| Crystal | System | Method | Remark | Result |
|---|---|---|---|---|
| bare TaN(100) (cubic, distorted) | reaction Ru(dmbd)(CO)3 → C9H9O3Ru* + H* (by C-H scission, on the surface's metal atoms; Ru(dmbd)(CO)3 = tricarbonyl(2,3-dimethylbutadiene)ruthenium), 1.54 nm² cell | RPBE//r²SCAN+rVV10 | r2SCAN+rVV10 missed its lab check on barriers; a structure isn't fully relaxed; its electronic state is in doubt; other bonds change too; the ideal slab's distortion is peculiar to this cell | transition-state energy (relative to the separated reactants) 0.48 eV |
| clean molybdenum (110) surface | inhibitor layer of 1-hexene (bound by BuCHCH2 → BuCHCH2*), 1.54 nm² cell | RPBE//r²SCAN+rVV10 | r2SCAN+rVV10 missed its lab check on layers' densities and losses; another form of the layer is likelier | saturation coverage (until sites run out or further molecules gain over 0.7 eV less than the first) 3.3 molecules per nm² |
| clean copper (100) surface | reaction Hf(NMe2)4 → Hf(NMe2)3* + NMe2* (Hf(NMe2)4 = tetrakis(dimethylamido)hafnium) at a full inhibitor layer of butanethiol (bound by BuSH → C4H9S* + ½ H2; 5.9 per nm²), less one molecule per cell,, 1.01 nm² cell, gas at 10 Pa | transition-state theory on optB88-vdW//r²SCAN+rVV10 | not checked against measurements; a surface atom is drawn up, over an unknown barrier; from a constrained structure, not a true saddle; its electronic state is in doubt; the reference layer relaxed to a lower form; with estimated vibrations | log10 of the rate constant of the reaction from the adsorbed state in s⁻¹ (250 °C) -29.0 |
| a-Si<sub>3</sub>N<sub>4</sub> surface bearing 4.3 NH<sub>2</sub> groups and 4.3 NH groups per nm² | reaction N-H* + HfCp(NMe2)3 → N-Hf(NMe2)3* + CpH (HfCp(NMe2)3 = (cyclopentadienyl)tris(dimethylamido)hafnium), 1.16 nm² cell, gas at 10 Pa | transition-state theory on r²SCAN+rVV10 | this method missed its lab check on sticking probabilities; a lower, reacted state exists; crowded by its periodic images; its edge-sharing tetrahedra may be unusually reactive; one patch of a glass that a learned potential made; the slab has a lower form; with estimated vibrations | log10 of the prefactor of the reaction from the adsorbed state in s⁻¹ (250 °C) 11.1; log10 of the rate constant of the reaction from the adsorbed state in s⁻¹ (250 °C) -1.1 |
| amorphous HfO2 with 6.7 OH per nm² | Hf(NO3)4 adsorbed on a full inhibitor layer of butanethiol (bound by BuSH + OH* → C4H9S* + H2O; 3.3 per nm²), 1.19 nm² cell | r²SCAN+rVV10 | one patch of a glass that a learned potential made | shortest distance from the molecule's O to the surface's H 2.22 Å; shortest distance from the molecule's O to the surface's Hf 2.70 Å; shortest distance from the molecule's Hf to an inhibitor's S 2.66 Å; height of the precursor's Hf above the undisturbed layer's top heavy atom -1.4 Å; net Bader charge of the adsorbed molecule -0.28 e |
| clean ruthenium (0001) surface | bis(ethylcyclopentadienyl)ruthenium adsorbed on a full inhibitor layer of pinacolborane (bound by HBpin → BC6H12O2* + ½ H2; 2.5 per nm²), less one molecule per cell,, 1.57 nm² cell, gas at 10 Pa | transition-state theory on optB88-vdW//r²SCAN+rVV10 | not checked against measurements; with estimated vibrations | log10 of the equilibrium fractional coverage by the intact molecule, ignoring reactions (250 °C) -6.8 |
| amorphous SiO2 with 4.1 OH per nm² | tetrakis(dimethylamido)hafnium adsorbed on a full inhibitor layer of (dimethylamino)dimethyl(octyl)silane (bound by SiMe2(nOct)(NMe2) + H* → SiC10H23* + C2H7N; 2.8 per nm²), 1.45 nm² cell | r²SCAN+rVV10 | not checked against measurements; one patch of a glass that a learned potential made; the slab has a lower form | molecular adsorption energy (negative if bound) -1.02 eV |
| bare W(110) | reaction [C6H5N]H* + SiH2(NEt2)2 → [C6H5N]SiH2(NEt2)* + HNEt2 (SiH2(NEt2)2 = bis(diethylamino)silane) at a full inhibitor layer of aniline (bound by aniline → C6H6N* + ½ H2; 2.7 per nm²), 1.48 nm² cell, gas at 10 Pa | transition-state theory on optB88-vdW//r²SCAN+rVV10 | not checked against measurements; an unconfirmed saddle; the separated products may be too high; with estimated vibrations | log10 of the net rate per site in s⁻¹, ignoring competing reactions (150 °C) -12.7; log10 of the net rate per site in s⁻¹, ignoring competing reactions (250 °C) -10.8; log10 of the net rate per site in s⁻¹, ignoring competing reactions (350 °C) -9.5 |
| non-crystalline InGaZnO<sub>4</sub> with 6.9 surface OH groups per square nanometer | reaction O-H* + Hf(NEtMe)4 → O-Hf(NEtMe)3* + HNEtMe (Hf(NEtMe)4 = tetrakis(ethylmethylamido)hafnium), 2.33 nm² cell, gas at 10 Pa | transition-state theory on rev-vdW-DF2//r²SCAN+rVV10 | this method missed its lab check on sticking probabilities; includes a rearrangement of the surface; one patch of a glass that a learned potential made; other bonds change too; the adsorbed molecule has a nearly broken bond; the slab has a lower form | Arrhenius activation energy of the reaction from the adsorbed state (250 °C) 0.01 eV; log10 of the rate constant of the reaction from the adsorbed state in s⁻¹ (250 °C) 12.7 |
| amorphous WO<sub>3</sub> (a proxy for native W oxide) versus amorphous SiO<sub>2</sub> at OH surface densities of 4.1 and 4.1 nm⁻² respectively | initial uptake of tetrakis(dimethylamido)molybdenum with no inhibitor, precursor at 10 Pa | transition-state theory on r²SCAN+rVV10 (no better than guessing on published processes) | this method missed its lab check on sticking probabilities; first steps on ideal surfaces, not a film's selectivity; one patch of a glass that a learned potential made; the slab has a lower form; this approach missed its lab check on selectivity; uptake on SiO2 may be too high | log10 of the uptake rate on oxidised W over that on SiO2 (150 °C) 0.0; log10 of the uptake rate on oxidised W over that on SiO2 (250 °C) 0.0; log10 of the uptake rate on oxidised W over that on SiO2 (350 °C) 0.0 |
| bare Co(0001) | reaction Ru(EtCp)2 → Ru(EtCp)* + EtCp* (Ru(EtCp)2 = bis(ethylcyclopentadienyl)ruthenium) at a full inhibitor layer of butylphosphonic acid (bound by BuPO3H2 → PC4H10O3* + ½ H2; 5.4 per nm²), less one molecule per cell,, 1.47 nm² cell | r²SCAN+rVV10 | not checked against measurements; a surface atom is drawn up, over an unknown barrier; from a constrained structure, not a true saddle | transition-state energy (relative to the separated reactants) 5.02 eV; activation barrier (from the adsorbed state) 5.62 eV; shift of the transition-state energy by the inhibitor (inhibited less uninhibited surface, each at its best site) 5.63 eV |
| clean (100)-oriented TiN surface | reaction MoO2Br2 → MoO2Br* + Br* at a full inhibitor layer of butanethiol (bound by BuSH → C4H9S* + ½ H2; 5.6 per nm²), 1.78 nm² cell, gas at 10 Pa | transition-state theory on r²SCAN+rVV10 | not checked against measurements; from a constrained structure, not a true saddle; other bonds change too; the inhibitors move aside, over an unknown barrier; the reference layer relaxed to a lower form; the top is only an upper limit; the top may be a constrained point on the way into the layer; with estimated vibrations | log10 of the prefactor of the reaction from the adsorbed state in s⁻¹ (400 °C) 11.5; log10 of the rate constant of the reaction from the adsorbed state in s⁻¹ (400 °C) 3.5; log10 of the reverse rate constant in s⁻¹ (400 °C) -3.0; log10 of the reaction probability per collision (400 °C) -11.5 |
| adsorbate-free (010) face of NiSi (Miller indices referred to the Pnma cell with b shortest) | tetrakis(dimethylamido)hafnium adsorbed, 1.13 nm² cell | r²SCAN+rVV10 | not checked against measurements; crowded by its periodic images; the slab has a lower form | molecular adsorption energy (negative if bound) -3.66 eV |
| (0001) facet of wurtzite-type ZnO bearing 5.6 bridging hydroxyl (OH) groups per square nanometer | reaction [C6H5N]H* + Ru(EtCp)2 → [C6H5N]Ru(EtCp)* + EtCpH (Ru(EtCp)2 = bis(ethylcyclopentadienyl)ruthenium) at a full inhibitor layer of aniline (bound by aniline + OH* → C6H6N* + H2O; 4.9 per nm²), less one molecule per cell,, 1.44 nm² cell, gas at 10 Pa | transition-state theory on optB88-vdW//r²SCAN+rVV10 | not checked against measurements; from a constrained structure, not a true saddle; the polar slab has an unscreened field; with estimated vibrations | log10 of the rate constant of the reaction from the adsorbed state in s⁻¹ (250 °C) -46.1 |
| 2×1 reconstruction of the Si<sub>0.5</sub>Ge<sub>0.5</sub> (100) surface terminated with one hydrogen per dimerized atom | reaction Si-H* + Hf(NEtMe)4 → Si-Hf(NEtMe)3* + HNEtMe (Hf(NEtMe)4 = tetrakis(ethylmethylamido)hafnium), 1.22 nm² cell, gas at 10 Pa | transition-state theory on rev-vdW-DF2//r²SCAN+rVV10 | this method missed its lab check on sticking probabilities; crowded by its periodic images; one random arrangement of the alloy; with estimated vibrations | log10 of the rate constant of the reaction from the adsorbed state in s⁻¹ (250 °C) 7.0 |
| Cu2O(100) with 5.6 bridging OH per nm² (a model of copper's native oxide), carrying the product of O-H* + Ru(dmpd)2 → O-Ru(dmpd)* + Hdmpd | reaction Ru(dmpd)* + H2 → RuH* + Hdmpd, 1.43 nm² cell, gas at 10 Pa | transition-state theory on r²SCAN+rVV10 | not checked against measurements; the precursor's own reaction is doubtful; the reference surface relaxed to a lower form | Arrhenius activation energy of desorption of the gaseous product (250 °C) 2.54 eV; log10 of the prefactor of desorption of the gaseous product in s⁻¹ (250 °C) 20.7; log10 of the rate constant of desorption of the gaseous product in s⁻¹ (250 °C) -3.8 |
| bare CoSi2(111), ending in a Si-Co-Si trilayer | reaction [C6H5N]H* + HfCl4 → [C6H5N]HfCl3* + HCl at a full inhibitor layer of aniline (bound by aniline → C6H6N* + H*; 3.6 per nm²), 1.10 nm² cell | r²SCAN+rVV10 | not checked against measurements; from a constrained structure, not a true saddle; the true top may be higher | transition-state energy (relative to the separated reactants) 1.14 eV; activation barrier (from the adsorbed state) 1.84 eV |
| Si(100)-(2×1):H with one H per dimer atom | MoO2Cl2 adsorbed, 1.18 nm² cell | transition-state theory on r²SCAN+rVV10 | not checked against measurements; a lower, reacted state exists | log10 of the rate constant of molecular desorption in s⁻¹ (150 °C) 12.6 |
| amorphous Al2O3 with 7.2 OH per nm² | reaction O-H* + GaCl3 → O-GaCl2* + HCl at a full inhibitor layer of aniline (bound by aniline + OH* → C6H6N* + H2O; 4.5 per nm²), less one molecule per cell,, 1.11 nm² cell | ωB97M-V//r²SCAN+rVV10 | not checked against measurements; one patch of a glass that a learned potential made; the slab has a lower form | transition-state energy (relative to the separated reactants) -0.45 eV; activation barrier (from the adsorbed state) 0.83 eV; shift of the transition-state energy by the inhibitor (inhibited less uninhibited surface, each at its best site) 0.46 eV; reaction energy (from the separated reactants to the adsorbed products) -0.81 eV; reaction energy (from the separated reactants to the separated products) -0.45 eV |
| amorphous Ta<sub>2</sub>O<sub>5</sub> at 4.7 OH·nm⁻² bearing the O-Ru(EtCp)* species left when Ru(EtCp)(dmpd) reacts with O-H* and loses its dmpd ligand as Hdmpd | reaction Ru(EtCp)* + H2 → RuH* + EtCpH, 1.27 nm² cell, gas at 10 Pa | transition-state theory on HSE06-D3(BJ)//r²SCAN+rVV10 | not checked against measurements; a bond of the adsorbed molecule is much longer than in the gas; a structure isn't fully relaxed; from a constrained structure, not a true saddle; one patch of a glass that a learned potential made; the precursor's own reaction is doubtful; the slab has a lower form; with estimated vibrations | log10 of the net rate per site in s⁻¹, ignoring competing reactions (150 °C) -39.0; log10 of the net rate per site in s⁻¹, ignoring competing reactions (250 °C) -30.1; log10 of the net rate per site in s⁻¹, ignoring competing reactions (350 °C) -24.1; log10 of the net rate per site in s⁻¹, ignoring competing reactions (450 °C) -19.7 |
| OH-terminated a-MoO<sub>3</sub> (4.1 OH/nm²) as a model for molybdenum native oxide | reaction Ru(tmm)(CO)3 → Ru(tmm)(CO)2* + CO (Ru(tmm)(CO)3 = tricarbonyl(trimethylenemethane)ruthenium) at a full inhibitor layer of butylphosphonic acid (bound by BuPO3H2 + OH* → PC4H10O3* + H2O; 3.4 per nm²), 1.46 nm² cell | rev-vdW-DF2//r²SCAN+rVV10 | not checked against measurements; from a constrained structure, not a true saddle; one patch of a glass that a learned potential made | transition-state energy (relative to the separated reactants) 1.90 eV; activation barrier (from the adsorbed state) 2.39 eV; shift of the transition-state energy by the inhibitor (inhibited less uninhibited surface, each at its best site) 1.04 eV |
| wz-CoO(0001) with 5.7 bridging OH nm⁻², as a model of the native oxide on cobalt | tetrakis(dimethylamido)hafnium adsorbed on a full inhibitor layer of butylphosphonic acid (bound by BuPO3H2 → PC4H10O3* + H*; 2.8 per nm²), 1.40 nm² cell | transition-state theory on rev-vdW-DF2//r²SCAN+rVV10 | not checked against measurements; this method nearly closes the oxide's gap; with estimated vibrations | Arrhenius activation energy of molecular desorption (250 °C) 0.75 eV; log10 of the rate constant of molecular desorption in s⁻¹ (150 °C) 10.1; log10 of the rate constant of molecular desorption in s⁻¹ (250 °C) 11.9; log10 of the rate constant of molecular desorption in s⁻¹ (350 °C) 13.0 |